Calculated properties

- α-cristobalite SiO2(101) with 4.9 single silanols per nm², band of the Si-O stretch of O bonded to Hf and Si (mixed with the Hf-O stretch of O bonded to Hf and Si; one mode per cell) at the reacting site before the step O-HfCl3* + H2 → O-HfHCl2* + HCl (earlier: HfCl4 binds at O-H and loses Cl as HCl), 1.6 nm² cell: HSE06-D3(BJ) mean length of the stretching bonds 1.617 Å